DFT results

α-cristobalite SiO2(101) with a single-silanol density of 4.9 nm⁻², band of the rock of CH3 bonded to N (mixed with the antisymmetric deformation of CH3 bonded to N; Si-N stretch of N bonded to two C and Si; the highest in wavenumber of 4 such; one mode per cell) at the reacting site after the step O-SiMe3* + SiH(NMe2)3 → O-SiH(NMe2)2* + SiMe3(NMe2) (earlier: SiMe3(NMe2) binds at O-H and loses NMe2 as HNMe2), supercell cross-section 1.6 nm² | PBEsol (remark: not checked against measurements; the product may have lower forms) | infrared intensity per cell for polarization perpendicular to the surface: 14 km/mol